Computed values

HSE run on LaPdZn in Pnma, Ga substituting for Zn, 1 in 8 finished: DOS near E_F (about ±0.4 eV) = 0.533 states/eV per atom